{"compound": "TaMoCN", "space_group": "P3m1, #156", "system": "-0.5% (0001) biaxial strain", "method": "PBEsol", "density of states within about 0.4 eV of the Fermi level [states/eV per atom]": 0.380, "energy relative to the unstrained cell [meV/atom]": 1.266, "mean in-plane stress, positive in tension [GPa]": -3.737}
{"compound": "TaPt4Se8Te2", "space_group": "P3m1, #156", "method": "r²SCAN+D3(BJ)", "density of states within about 0.4 eV of the Fermi level [states/eV per atom]": 0.300, "shear modulus (Hill average) [GPa]": 25.99, "Young's modulus (Hill average) [GPa]": 64.44, "elastic constant C11 [GPa]": 151.6, "elastic constant C12 [GPa]": 47.26, "elastic constant C13 [GPa]": 25.31}
{"compound": "Fe9Co2Pt", "space_group": "P4/mmm, #123", "method": "HSE06", "density of states within about 0.4 eV of the Fermi level [states/eV per atom]": 0.307, "spin polarisation near the Fermi level [%]": -29.31, "largest spin moment on one atom [μB]": 3.158}
{"compound": "TiNbRh6In4", "space_group": "Cmmm, #65", "method": "HSE06", "density of states within about 0.4 eV of the Fermi level [states/eV per atom]": 0.447}
{"compound": "Ru5Co7", "space_group": "P3m1, #156", "method": "r²SCAN", "density of states within about 0.4 eV of the Fermi level [states/eV per atom]": 1.004, "spin polarisation near the Fermi level [%]": -28.87, "largest spin moment on one atom [μB]": 1.900}
{"compound": "EuGaGe", "space_group": "P63/mmc, #194", "method": "PBEsol", "density of states within about 0.4 eV of the Fermi level [states/eV per atom]": 2.085, "spin polarisation near the Fermi level [%]": 85.86, "largest spin moment on one atom [μB]": 6.535}
{"compound": "ordered Hf0.5Zr0.5Pt6In", "space_group": "I4/mmm, #139", "system": "(110)-plane biaxial strain: +4.5%, cell clamped out of plane", "method": "PBEsol", "density of states within about 0.4 eV of the Fermi level [states/eV per atom]": 0.541, "energy relative to the unstrained cell [meV/atom]": 88.95, "mean in-plane stress, positive in tension [GPa]": 17.54}
{"compound": "L12 Cu3Al", "method": "r²SCAN", "density of states within about 0.4 eV of the Fermi level [states/eV per atom]": 0.286}
{"compound": "Sc3HfCo4", "space_group": "Pmmm, #47", "system": "AFM stacking of FM (100) layers", "method": "GAM", "density of states within about 0.4 eV of the Fermi level [states/eV per atom]": 0.599, "largest spin moment on one atom [μB]": 0.634}
{"compound": "IrCr2BiO8", "space_group": "Cmmm, #65", "method": "PBEsol", "density of states within about 0.4 eV of the Fermi level [states/eV per atom]": 0.387, "spin polarisation near the Fermi level [%]": 49.11, "largest spin moment on one atom [μB]": 2.128}
{"compound": "Ni3O8", "space_group": "R-3, #148", "method": "vdW-DF2", "density of states within about 0.4 eV of the Fermi level [states/eV per atom]": 0.364, "spin polarisation near the Fermi level [%]": 50.75, "largest spin moment on one atom [μB]": 1.065}
{"compound": "Ti3ZrC3", "space_group": "Cmcm", "method": "r²SCAN", "density of states within about 0.4 eV of the Fermi level [states/eV per atom]": 0.406, "shear modulus (Hill average) [GPa]": 137.0, "Young's modulus (Hill average) [GPa]": 335.8, "Poisson's ratio (Hill average)": 0.225, "longitudinal speed of sound in a polycrystal [km/s]": 8.586, "transverse speed of sound in a polycrystal [km/s]": 5.114}